Computed values

[r²SCAN+U] KCr(C2O4)2·2H2O (C2/m, monoclinic): magnetization = 0.15 T